Calculated properties

In the lab, TiAl3 (I4/mmm) shows a density of 3.4 g/cm³.
Task: estimate the r²SCAN result for L12 titanium trialuminide (#221).
Answer: D_calc 3.45 g/cm³, energy above the lowest-energy combination of other phases 33 meV/atom, energy of cohesion 4.27 eV per atom and DOS at E_F 0.55 per eV per atom

Task: estimate the r²SCAN+rVV10 result for LiBaGe2 (#62).
Answer: heat of formation -0.63 eV per atom

When Nd2O3 (P-3m1) is measured, the formation enthalpy is -442 kcal/mol, or -3.833 eV/atom (298 K).
Task: estimate the r²SCAN result for A-neodymium(III) oxide.
Answer: heat of formation -3.61 eV per atom

Q: What does r²SCAN+D4 give for CuHgSeCl (#55)?
A: The electron effective mass m* is 0.36 m₀.

Task: estimate the HSE06, on the structure from r²SCAN+rVV10, of the electrons alone, at long wavelengths result for HgAlS2 (#55).
Answer: HSE06 refractive index 2.425 and birefringence Δn calculated with HSE06 0.276

Q: What does HSE06 give for Rb2NaInF6 (#225)?
A: The calculated bandgap is 7.87 eV.

Task: estimate the r²SCAN+rVV10 result for Mo2O6·H2O (#146).
Answer: ε_s 12.5

Q: What does r²SCAN+rVV10 give for cristobalite-like germanium diselenide (#122)?
A: The volume per atom is 27.0 Å³ per atom.

Task: estimate the r²SCAN result for Na2ThF6 (P321).
Answer: bulk elastic modulus 58 GPa

Task: estimate the r²SCAN result for CaMg2Pd (#63).
Answer: flat-surface solar absorptance 24 %, negative of the ratio of the real to the imaginary part of the permittivity at 633 nm 1.89, power reflection coefficient at 633 nm 79 %, visible light transmittance of a film 10 nm thick 46 %, polarised reflectance contrast ΔR at 633 nm 14 points and imaginary part of the interband dielectric function averaged over 800–2500 nm 33.3

Task: estimate the r²SCAN+D4 result for AgCuI2 (#115).
Answer: heat of formation -0.21 eV per atom

Q: What does r²SCAN, averaged at 300 K give for Sr3HgTa2O9 (#164)?
A: The ⟨m_h*⟩ is 0.96 m₀.

Q: What does r²SCAN give for Ti3ReC4 (R-3m)?
A: The magnetic moment is 0.00 Bohr magnetons per atom.

Q: What does r²SCAN give for Na2MgNiAs2 (#129)?
A: The magnetic moment is 0.00 Bohr magnetons per atom.

Task: estimate the r²SCAN result for NaRuAs (P4/nmm).
Answer: electrical resistivity of a square nanowire 8 nm wide at 300 K (r2SCAN) 33.4 uOhm cm

Q: What does r²SCAN, from the optical spectrum give for SrPd2 (P63/mmc)?
A: The Drude plasma frequency is 2.41 eV.